First-principles data

DFT-r2SCAN gives the a-ZrO2–Sn3Ru interface (remark: a learned potential made the glass) a work function Φ of the detached electrode of 4.320 eV and an unrelaxed interfacial separation energy per unit area of 0.371 J/m².

r2SCAN+rVV10 with HSE06 band edges predicts that F-43m CdS(110) on P21/c Pb2O3(10-1) has a barrier height for holes going from CdS to Pb2O3 of -0.14 eV and a barrier height for electrons going from Pb2O3 to CdS of -0.02 eV.

r2SCAN+rVV10 gives Cmce Ba5Sb4(100) on P42/mnm SnO2(110) an ideal work of separation (W_sep) of 1.90 J/m², a minimum atom–atom distance between film and substrate of 2.39 Å and an interfacial dipole shift of -1.70 eV.

r2SCAN+rVV10 predicts that C2/c Ta2O5(100) on I-42d CaGeN2(100) has an ideal work of separation (W_sep) of 2.55 J/m², a minimum atom–atom distance between film and substrate of 1.82 Å and an interfacial dipole shift of 1.09 eV.